DFT results

crystal & method & remark & result \\
\hline
a-N₅₀Si₅₀ (2.854 g/cc) & r²SCAN+rVV10 & a learned potential made the glass & phonon heat capacity Cv(100 K) in the harmonic approximation 0.173 J/g·K; phonon heat capacity Cv(150 K) in the harmonic approximation 0.332 J/g·K; phonon heat capacity Cv(200 K) in the harmonic approximation 0.478 J/g·K; phonon heat capacity Cv(250 K) in the harmonic approximation 0.603 J/g·K; phonon heat capacity Cv(300 K) in the harmonic approximation 0.706 J/g·K; phonon heat capacity Cv(400 K) in the harmonic approximation 0.854 J/g·K \\
amorphous Sb27Ga17Te50Se6 & r²SCAN+rVV10 & a learned potential made the glass & phonon heat capacity Cv(500 K) in the harmonic approximation 0.218 J/g·K; phonon heat capacity Cv(600 K) in the harmonic approximation 0.219 J/g·K \\
a-As₃₃Se₅₃S₁₄ (at.%) & r²SCAN+rVV10 & a learned potential made the glass & phonon heat capacity Cv(500 K) in the harmonic approximation 0.343 J/g·K; phonon heat capacity Cv(600 K) in the harmonic approximation 0.345 J/g·K \\
amorphous Sb22As19Se59 & r²SCAN+rVV10 & a learned potential made the glass & phonon heat capacity Cv(100 K) in the harmonic approximation 0.211 J/g·K; phonon heat capacity Cv(150 K) in the harmonic approximation 0.245 J/g·K; phonon heat capacity Cv(200 K) in the harmonic approximation 0.261 J/g·K; phonon heat capacity Cv(250 K) in the harmonic approximation 0.269 J/g·K; phonon heat capacity Cv(300 K) in the harmonic approximation 0.273 J/g·K; phonon heat capacity Cv(400 K) in the harmonic approximation 0.278 J/g·K \\
a-Si₀.₈₉Al₀.₁₁O₁.₀₈N₀.₅₈ & r²SCAN+rVV10 & a learned potential made the glass & phonon heat capacity Cv(500 K) in the harmonic approximation 0.968 J/g·K; phonon heat capacity Cv(600 K) in the harmonic approximation 1.04 J/g·K \\
a-HfO₂–SrO–Sc₂O₃ (57.9 mol% HfO₂, 32.8 mol% SrO, 9.3 mol% Sc₂O₃) & r²SCAN+rVV10 & a learned potential made the glass & phonon heat capacity Cv(100 K) in the harmonic approximation 0.149 J/g·K; phonon heat capacity Cv(150 K) in the harmonic approximation 0.217 J/g·K; phonon heat capacity Cv(200 K) in the harmonic approximation 0.268 J/g·K; phonon heat capacity Cv(250 K) in the harmonic approximation 0.305 J/g·K; phonon heat capacity Cv(300 K) in the harmonic approximation 0.332 J/g·K; phonon heat capacity Cv(400 K) in the harmonic approximation 0.365 J/g·K \\
amorphous Ge51Ti49 oxide & r²SCAN+rVV10 & a learned potential made the glass & phonon heat capacity Cv(500 K) in the harmonic approximation 0.698 J/g·K; phonon heat capacity Cv(600 K) in the harmonic approximation 0.728 J/g·K \\
a-HfO₂–Al₂O₃–Ta₂O₅ (66.7 mol% HfO₂, 24.7 mol% Al₂O₃, 8.7 mol% Ta₂O₅) & r²SCAN+rVV10 & a learned potential made the glass & phonon heat capacity Cv(500 K) in the harmonic approximation 0.409 J/g·K; phonon heat capacity Cv(600 K) in the harmonic approximation 0.425 J/g·K \\
amorphous Co₆₂Si₁₀B₂₈ alloy (at.%) & DFT-r2SCAN & a learned potential made the glass & phonon heat capacity Cv(100 K) in the harmonic approximation 0.214 J/g·K; phonon heat capacity Cv(150 K) in the harmonic approximation 0.325 J/g·K; phonon heat capacity Cv(200 K) in the harmonic approximation 0.399 J/g·K; phonon heat capacity Cv(250 K) in the harmonic approximation 0.449 J/g·K; phonon heat capacity Cv(300 K) in the harmonic approximation 0.482 J/g·K; phonon heat capacity Cv(400 K) in the harmonic approximation 0.522 J/g·K \\
amorphous Bi44Ge5Te51 oxide & r²SCAN+rVV10 & a learned potential made the glass & phonon heat capacity Cv(100 K) in the harmonic approximation 0.159 J/g·K; phonon heat capacity Cv(150 K) in the harmonic approximation 0.211 J/g·K; phonon heat capacity Cv(200 K) in the harmonic approximation 0.248 J/g·K; phonon heat capacity Cv(250 K) in the harmonic approximation 0.276 J/g·K; phonon heat capacity Cv(300 K) in the harmonic approximation 0.295 J/g·K; phonon heat capacity Cv(400 K) in the harmonic approximation 0.321 J/g·K \\
a-Ag₁₇Ge₄₇Te₃₁Se₅ (at.%) & r²SCAN+rVV10 & a learned potential made the glass & phonon heat capacity Cv(500 K) in the harmonic approximation 0.257 J/g·K; phonon heat capacity Cv(600 K) in the harmonic approximation 0.258 J/g·K \\
a-In₁₉Sn₁₁Se₇₀ (at.%) & r²SCAN+rVV10 & a learned potential made the glass & phonon heat capacity Cv(500 K) in the harmonic approximation 0.273 J/g·K; phonon heat capacity Cv(600 K) in the harmonic approximation 0.274 J/g·K \\